Computed values

ZrFe4Ag in F-43m by DFT (r2SCAN) -> partial DOS of Zr 4d states at EF per eV and Zr atom 0.43, partial DOS of Fe 3d states at EF per eV and Fe atom 0.21, partial DOS of Ag 4d states at EF per eV and Ag atom 0.029
CaPt2As2 in P4/nmm by DFT (r2SCAN) -> partial DOS of Ca 3d states at EF per eV and Ca atom 0.33, partial DOS of Pt 5d states at EF per eV and Pt atom 0.45, partial DOS of As 4s states at EF per eV and As atom 0.071, partial DOS of As 4p states at EF per eV and As atom 0.48
Mg2Au4Zn3 in C2/m by DFT (r2SCAN) -> partial DOS of Au 5d states at EF per eV and Au atom 0.053, partial DOS of Zn 3d states at EF per eV and Zn atom 0.004
SrRh2P2 in I4/mmm by DFT (r2SCAN) -> partial DOS of Sr 4d states at EF per eV and Sr atom 0.42, partial DOS of Rh 4d states at EF per eV and Rh atom 0.68, partial DOS of P 3p states at EF per eV and P atom 0.38
tau-Ni21Sn2B6 by DFT (r2SCAN) -> partial DOS of Ni 3d states at EF per eV and Ni atom 0.62, partial DOS of Sn 5s states at EF per eV and Sn atom 0.051, partial DOS of Sn 5p states at EF per eV and Sn atom 0.24, partial DOS of B 2p states at EF per eV and B atom 0.19
La2GaSi3 in Imm2 by DFT (r2SCAN) -> partial DOS of La 5d states at EF per eV and La atom 0.42, partial DOS of La 4f states at EF per eV and La atom 0.12, partial DOS of Ga 4s states at EF per eV and Ga atom 0.085, partial DOS of Ga 4p states at EF per eV and Ga atom 0.17, partial DOS of Si 3p states at EF per eV and Si atom 0.17
Rh2In5 in C2/m by DFT (r2SCAN) -> partial DOS of Rh 4d states at EF per eV and Rh atom 0.32, partial DOS of In 5s states at EF per eV and In atom 0.046, partial DOS of In 5p states at EF per eV and In atom 0.20
Rh4Zn3Ga in I4/mmm by DFT (r2SCAN) -> partial DOS of Rh 4d states at EF per eV and Rh atom 0.55, partial DOS of Zn 3d states at EF per eV and Zn atom 0.020, partial DOS of Ga 4s states at EF per eV and Ga atom 0.047, partial DOS of Ga 4p states at EF per eV and Ga atom 0.19
Y2TiInN in P4/mmm by DFT (r2SCAN) -> partial DOS of Y 4d states at EF per eV and Y atom 0.49, partial DOS of Ti 3d states at EF per eV and Ti atom 0.58, partial DOS of In 5s states at EF per eV and In atom 0.006, partial DOS of In 5p states at EF per eV and In atom 0.11, partial DOS of N 2p states at EF per eV and N atom 0.018
MgAu3Sn in Pmmn by DFT (r2SCAN) -> partial DOS of Au 5d states at EF per eV and Au atom 0.076, partial DOS of Sn 5s states at EF per eV and Sn atom 0.098, partial DOS of Sn 5p states at EF per eV and Sn atom 0.52
Y5Ga2Si2 in Cmce by DFT (r2SCAN) -> partial DOS of Y 4d states at EF per eV and Y atom 0.99, partial DOS of Ga 4s states at EF per eV and Ga atom 0.034, partial DOS of Ga 4p states at EF per eV and Ga atom 0.80, partial DOS of Si 3p states at EF per eV and Si atom 0.25
LaPt4Ge12 in Im-3 by DFT (r2SCAN) -> partial DOS of La 5d states at EF per eV and La atom 0.47, partial DOS of La 4f states at EF per eV and La atom 0.25, partial DOS of Pt 5d states at EF per eV and Pt atom 0.17, partial DOS of Ge 4s states at EF per eV and Ge atom 0.043, partial DOS of Ge 4p states at EF per eV and Ge atom 0.64
Cs3Y2ThS6 in C2/m by r²SCAN+rVV10 -> partial DOS of Y 4d states at EF per eV and Y atom 0.77, partial DOS of Th 6d states at EF per eV and Th atom 0.86, partial DOS of Th 5f states at EF per eV and Th atom 0.20, partial DOS of S 3p states at EF per eV and S atom 0.052
TiCo4Al in F-43m by DFT (r2SCAN) -> partial DOS of Ti 3d states at EF per eV and Ti atom 0.75, partial DOS of Co 3d states at EF per eV and Co atom 1.18, partial DOS of Al 3p states at EF per eV and Al atom 0.36
LiPaPt6 in P4/mmm by DFT (r2SCAN) -> partial DOS of Pa 6d states at EF per eV and Pa atom 0.42, partial DOS of Pa 5f states at EF per eV and Pa atom 0.29, partial DOS of Pt 5d states at EF per eV and Pt atom 0.66
Sc8RuZn2 in C2/m by DFT (r2SCAN) -> partial DOS of Sc 3d states at EF per eV and Sc atom 0.59, partial DOS of Ru 4d states at EF per eV and Ru atom 0.17, partial DOS of Zn 3d states at EF per eV and Zn atom 0.013
Sc3Hf4 in P63/m by DFT (r2SCAN) -> partial DOS of Sc 3d states at EF per eV and Sc atom 1.08, partial DOS of Hf 5d states at EF per eV and Hf atom 0.81
AlB2-type CaGa2 in P6/mmm by DFT (r2SCAN) -> partial DOS of Ca 3d states at EF per eV and Ca atom 0.43, partial DOS of Ga 4s states at EF per eV and Ga atom 0.005, partial DOS of Ga 4p states at EF per eV and Ga atom 0.44
Ba2Cr2OSe2F2 in I4/mmm by DFT (r2SCAN) -> partial DOS of Ba 5d states at EF per eV and Ba atom 0.018, partial DOS of Cr 3d states at EF per eV and Cr atom 0.23, partial DOS of O 2p states at EF per eV and O atom 0.002, partial DOS of Se 4p states at EF per eV and Se atom 0.096, partial DOS of F 2p states at EF per eV and F atom 0.001
tantalum diselenide in P-1 by r²SCAN+rVV10 -> partial DOS of Ta 5d states at EF per eV and Ta atom 0.59, partial DOS of Se 4p states at EF per eV and Se atom 0.11
Rh4Pt2Sn2B in I4/mmm by DFT (r2SCAN) -> partial DOS of Rh 4d states at EF per eV and Rh atom 1.01, partial DOS of Pt 5d states at EF per eV and Pt atom 0.64, partial DOS of Sn 5s states at EF per eV and Sn atom 0.003, partial DOS of Sn 5p states at EF per eV and Sn atom 0.017, partial DOS of B 2p states at EF per eV and B atom 0.009
AlB2-type ThNi2 by DFT (r2SCAN) -> partial DOS of Th 6d states at EF per eV and Th atom 0.96, partial DOS of Th 5f states at EF per eV and Th atom 0.24, partial DOS of Ni 3d states at EF per eV and Ni atom 0.77
Sr5Ir2Zn5 in C2/m by DFT (r2SCAN) -> partial DOS of Sr 4d states at EF per eV and Sr atom 0.54, partial DOS of Ir 5d states at EF per eV and Ir atom 0.39, partial DOS of Zn 3d states at EF per eV and Zn atom 0.007
ScPd6Pb in P4/mmm by DFT (r2SCAN) -> partial DOS of Sc 3d states at EF per eV and Sc atom 0.18, partial DOS of Pd 4d states at EF per eV and Pd atom 0.21, partial DOS of Pb 6s states at EF per eV and Pb atom 0.028, partial DOS of Pb 6p states at EF per eV and Pb atom 0.25
NbMoRhPt in Pmmm by DFT (r2SCAN) -> partial DOS of Nb 4d states at EF per eV and Nb atom 0.43, partial DOS of Mo 4d states at EF per eV and Mo atom 0.76, partial DOS of Rh 4d states at EF per eV and Rh atom 0.31, partial DOS of Pt 5d states at EF per eV and Pt atom 0.21
CrAu3 in Pmmn by DFT (r2SCAN) -> partial DOS of Cr 3d states at EF per eV and Cr atom 0.35, partial DOS of Au 5d states at EF per eV and Au atom 0.057
Y3Au7Si4 in C2/m by DFT (r2SCAN) -> partial DOS of Y 4d states at EF per eV and Y atom 0.53, partial DOS of Au 5d states at EF per eV and Au atom 0.079, partial DOS of Si 3p states at EF per eV and Si atom 0.26
IrPt7 in Fm-3m by DFT (r2SCAN) -> partial DOS of Ir 5d states at EF per eV and Ir atom 1.93, partial DOS of Pt 5d states at EF per eV and Pt atom 1.71
BaPd6Ga12 in R-3m by DFT (r2SCAN) -> partial DOS of Ba 5d states at EF per eV and Ba atom 0.23, partial DOS of Pd 4d states at EF per eV and Pd atom 0.14, partial DOS of Ga 4s states at EF per eV and Ga atom 0.075, partial DOS of Ga 4p states at EF per eV and Ga atom 0.23
Mg4MnPt5 in P4/mmm by DFT (r2SCAN) -> partial DOS of Mn 3d states at EF per eV and Mn atom 0.20, partial DOS of Pt 5d states at EF per eV and Pt atom 0.12
CeZnGa in P6_3/mmc by DFT (r2SCAN) -> partial DOS of Ce 5d states at EF per eV and Ce atom 0.39, partial DOS of Ce 4f states at EF per eV and Ce atom 0.37, partial DOS of Zn 3d states at EF per eV and Zn atom 0.006, partial DOS of Ga 4s states at EF per eV and Ga atom 0.002, partial DOS of Ga 4p states at EF per eV and Ga atom 0.13
Ta2V4C3P3 in C2/c by DFT (r2SCAN) -> partial DOS of Ta 5d states at EF per eV and Ta atom 0.31, partial DOS of V 3d states at EF per eV and V atom 0.96, partial DOS of C 2p states at EF per eV and C atom 0.075, partial DOS of P 3p states at EF per eV and P atom 0.11